An N atom (in C9H17N2Zr; bonded to 2 C and Zr) of the adsorbed product of the step O-H* + ZrCp(NMe2)3 → O-Zr(C5H5)(NMe2)2* + HNMe2 on hydroxylated monoclinic ZrO2(001), with 7.5 bridging OH per nm² (coverage 0.93 per nm²) was studied in HSE06 ΔSCF on r²SCAN+rVV10 geometries (remark: not checked against measurements; the product may have lower forms), where its N 1s core-level binding-energy shift relative to N bonded to 2 C and Zr in gaseous ZrCp(NMe2)3, averaged over 3 such atoms equals -0.55 eV.